At the ωB97M-V//ωB97X-D3(BJ) level, gaseous CdCl (name: cadmium monochloride) shows a Cd 5s AO contribution to the ionized MO (vertical ionization) of 66 %, a Cl 3p AO contribution to the ionized MO (vertical ionization) of 21 %, a proportion of the orbital vacated on vertical ionisation lying outside the occupied shells of the free atoms of 10 % and a r_rms of the orbital vacated on vertical ionisation of 1.9 Å.